{"formula": "cubic Au", "sg": "Fm3̄m", "case": "chlorine interstitial at the 60-degree dislocation with a 1/2⟨110⟩ Burgers vector, 1/2⟨110⟩(111) slip system, dislocation line along ⟨110⟩, one defect every 8.7 Å along the dislocation", "xc": "PBEsol", "distance between Cl and its closest neighboring atom at the core [Å]": 2.48, "Löwdin atomic charge of Cl at the dislocation core [e]": -0.42, "separation between the most favourable binding site and the centre of the dislocation core [Å]": 2.5, "excess Voronoi cell volume at its preferred segregation site in the solute-free core [%]": 2.4}